First-principles data

Q: What does TPSS give for Al4Se3S [P3m1]?
A: The m<sub>h</sub>* (harmonic average over directions) is 0.489 m_e.

Task: estimate the rev-vdW-DF2 result for ordered W<sub>0.5</sub>Mo<sub>0.5</sub>Te<sub>2</sub> [No. 8] (+0.8% uniaxial strain along [010]).
Answer: length of lattice vector a 14.23 angstrom, cell parameter along the b axis 3.570 angstrom, unit cell dimension c 6.125 angstrom, density ρ 8.518 g cm⁻³, average nearest-neighbour interatomic distance 2.732 angstrom and shortest bond length from W to its first coordination sphere 2.730 angstrom

Task: estimate the PBE+D3 result for tin disulfide (SnS<sub>2</sub>) [No. 227] (remark: doubtful).
Answer: average electronic part of the relative permittivity 6.863
When SnS2 (P-3m1) is measured, the electronic permittivity is 7.6 (in the basal plane, infrared reflectivity).

Task: estimate the MACE-MPA-0 (machine-learned potential) result for HfZr<sub>2</sub>Nb<sub>2</sub>N<sub>5</sub> [No. 160] (+1% uniaxial strain along [0001], other dimensions held).
Answer: strain-induced change in total energy 1.399 meV per atom and longitudinal stress in uniaxial tension (+) or compression (−) 3.854 GPa

Q: What does PET-OMat-S (machine-learned potential) give for Fe<sub>2</sub>Co<sub>3</sub>Pt<sub>3</sub> [No. 99] (+1% uniaxial strain along [100], other dimensions held)?
A: The strain-induced change in total energy is 1.000 meV per atom and the longitudinal stress in uniaxial tension (+) or compression (−) is 2.417 GPa.

Task: estimate the GGA-PBE result for PtPdSi<sub>2</sub> [No. 123].
Answer: density ρ 10.23 g cm⁻³, average nearest-neighbour interatomic distance 2.657 angstrom, length of lattice vector a 3.092 angstrom, unit cell dimension c 6.071 angstrom and average of the 12 shortest interatomic distances from the Si site 2.796 angstrom

Task: estimate the r²SCAN result for LiAlNb<sub>2</sub>O<sub>6</sub> [No. 25] (at 8 GPa).
Answer: density of electronic states g(E) within roughly 0.2 eV on either side of the Fermi level 0.308 states/eV per atom

Task: estimate the r²SCAN result for 8H-zinc sulfide [No. 186] (+2% uniaxial strain along [0001], other dimensions held).
Answer: calculated E<sub>g</sub> (direct) 2.593 eV
Measurements on unstrained ZnS (8H, P63mc) find a band gap of 3.83 eV.

Q: What does GGA-PBE give for LiBaAs [No. 187] (+1.2% biaxial strain in the (0001) plane)?
A: The strain perpendicular to the (0001) plane is -0.357 %.

Task: estimate the GFN1-xTB (tight binding) result for CSi<sub>3</sub> [No. 156].
Answer: density of electronic states g(E) within roughly 0.2 eV on either side of the Fermi level 0.048 states/eV per atom

Task: estimate the GGA-PBE result for Be2Hg3Zn3S8 [P3m1].
Answer: m<sub>e</sub>* 0.13 m_e

Task: estimate the WC result for ZnTe [F-43m] (+0.5% biaxial strain in the (110) plane).
Answer: strain-induced change in total energy 0.425 meV per atom and average in-plane stress (tensile positive) 0.474 GPa